[r²SCAN] B2Cd2Rh5Si [P2/m], spin polarisation off: density = 9.88 g/cm3, cohesive energy (E_coh) = 5.04 eV atom⁻¹, total density of states (TDOS) at EF = 0.36 per eV per atom